DFT results

formula & space group & method & remark & result \\
\hline
LiSrCuCl$_3$F$_3$ & P1 & r2SCAN+D4 & not the ground state & volume per atom 17 Å^3/atom \\
Ta$_4$Cr & R-3m & HSE03 & - & lowest optical-branch frequency at the BZ center (negative for an imaginary mode) 123.9 cm^-1 \\